Simulation summary

Ra2Mn(OH)6 in P21/c by HSE06, on the structure from r2SCAN+U, of the electrons alone, at long wavelengths -> birefringence 0.010, refractive index 1.731
Sc2GeO5 in Amm2, No. 38 by r2SCAN, of the electrons alone, at long wavelengths -> birefringence 0.027, refractive index 1.993
Zn2GeSiP4 in I-4, No. 82 by r2SCANh, of the electrons alone, at long wavelengths -> birefringence 0.021, refractive index 3.058
CuAu-ordered Ga2SbAs in P-4m2 by HSEsol, of the electrons alone, at long wavelengths -> birefringence 0.032, refractive index 3.577
Sr3Ga3Ge2TaO14 in P321 by HSE06, of the electrons alone, at long wavelengths -> birefringence 0.054, refractive index 1.793
Ba7Mo4O19 in C2/m by r2SCANh, of the electrons alone, at long wavelengths -> birefringence 0.109, refractive index 2.095
cadmium pyroantimonate in Fd-3m, No. 227 by HSE06, of the electrons alone, at long wavelengths -> birefringence 0.000, refractive index 1.991
ZnHfO3 in R-3, No. 148 by PBE0, of the electrons alone, at long wavelengths -> birefringence 0.106, refractive index 2.009